HfZrGe2O8 (space group I-4, tetragonal) | r2SCAN (remark: doubtful: it includes the strain energy of another functional's geometry) | formation energy: -2.86 eV/atom
InAlS3 (space group R32, rhombohedral) | RPBE (remark: doubtful: it includes the strain energy of another functional's geometry) | formation energy: -0.63 eV/atom
AlMo (space group Cmmm, orthorhombic) | PBE | formation energy: -0.13 eV/atom
In3GaSb4 (space group P-43m, cubic) | PBEsol | formation energy: -0.09 eV/atom
AgAuIn2O4 (space group P-6m2, hexagonal) | r2SCAN (remark: doubtful: it includes the strain energy of another functional's geometry) | formation energy: -1.20 eV/atom
Sr2TiSnO6 (space group P4/mmm) | r2SCAN (remark: doubtful: it includes the strain energy of another functional's geometry) | formation energy: -2.99 eV/atom
ZrPtSi2 (space group Pmn21, orthorhombic) | r2SCAN | formation energy: -0.73 eV/atom
SnGeSb4Te8 (space group P2/m) | rev-vdW-DF2 | formation energy: -0.15 eV/atom
Sb4Te5Se (space group Cm) | PBEsol | formation energy: -0.14 eV/atom
sulvanite Cu3VS4 (space group P-43m, cubic) | PBE | formation energy: -0.61 eV/atom
ZnAgZr4 (space group Cmmm) | PBE+D2 (remark: doubtful: it includes the strain energy of another functional's geometry) | formation energy: -0.13 eV/atom
Sc3CuS3Te2 (space group P-62m, hexagonal) | MACE-MPA-0 (machine-learned potential) | formation energy: -1.02 eV/atom
PbSnSTe (space group Pmmn, orthorhombic) | PET-MAD-S 1.6 (machine-learned potential) | formation energy: -0.46 eV/atom
TiTaSi2 (space group Immm, orthorhombic) | PET-OMat-S (machine-learned potential) | formation energy: -0.39 eV/atom
NbMn (space group Cmmm) | PBEsol | formation energy: 0.08 eV/atom
RbC8 (space group P6/mmm, hexagonal) | PBE | formation energy: -0.15 eV/atom [experimental value: RbC8 (Fddd): formation enthalpy = -11.6 kcal/mol (298 K)]
Pd6ZnHg (space group P-6m2, hexagonal) | PBEsol (remark: doubtful: it includes the strain energy of another functional's geometry) | formation energy: -0.19 eV/atom
In2ScAlN4 (space group Cm, monoclinic) | PBEsol | formation energy: -0.76 eV/atom
ScNbSi4 (space group Amm2) | SevenNet-l3i5 (machine-learned potential) | formation energy: -0.54 eV/atom
NaLaHf2O6 (space group Imm2, orthorhombic) | LDA (remark: doubtful: it includes the strain energy of another functional's geometry) | formation energy: -3.61 eV/atom
NiMn (space group R-3m, rhombohedral) | RPBE (remark: doubtful: it includes the strain energy of another functional's geometry) | formation energy: 0.16 eV/atom
TiNbGe2Si2 (space group C2, monoclinic) | PET-OMAD-S (machine-learned potential) | formation energy: -0.56 eV/atom
TiMoS2Te2 (space group P-6m2, hexagonal) | r2SCAN (remark: doubtful: it includes the strain energy of another functional's geometry) | formation energy: -0.68 eV/atom
CdI2-type SnSe2, 2D form, 1-layer | vdW-DF-cx (remark: doubtful: it includes the strain energy of another functional's geometry) | formation energy: -0.28 eV/atom